Calculated properties

| Formula | System | Functional | Remark | E_rel (q = -2, from the q = -3 geometry) [eV] | Huang–Rhys factor S for relaxation in charge state -2 from the geometry of charge state -3 | Effective vibrational quantum ħΩ at charge -2 along the generalized coordinate Q between charge states -2 and -3 [meV] | E_rel (q = -3, from the q = -2 geometry) [eV] | Huang–Rhys factor S for relaxation in charge state -3 from the geometry of charge state -2 | Effective vibrational quantum ħΩ at charge -3 along the generalized coordinate Q between charge states -2 and -3 [meV] |
|---|---|---|---|---|---|---|---|---|---|
| monoclinic HfO2 | As at the Hf position (As_Hf), overall spin moment 1 μB when the defect charge is -2, 0 μB when it is -3 | DFT-r2SCAN | one charge is never the lowest (negative U); the same atoms are lower as another defect; such values missed their lab check | 1.16 | 40 | 24 | 1.05 | 32 | 27 |